DFT results

## amorphous InGaZnO4 of low density (4.75 g/cm³), Zn atom (bonded to 3 O; to 4 O without the defect; 2.94 Å from the defect) at interstitial H (charge +1; as a hydroxyl; nearest metals Ga at 2.4 Å, In at 2.7 Å, Zn at 2.9 Å, In at 2.9 Å and Zn at 3.2 Å)
r2SCAN results
remark: not checked against measurements; a learned potential made the glass; without the cell's charged background, about 0.2 eV higher per unit of positive charge; with the core hole its sign may differ
initial-state Zn 1s binding-energy shift (relative to its element's mean in the defect-free film): 0.39 eV
initial-state Zn 1s binding-energy shift (relative to the same atom without the defect): 0.29 eV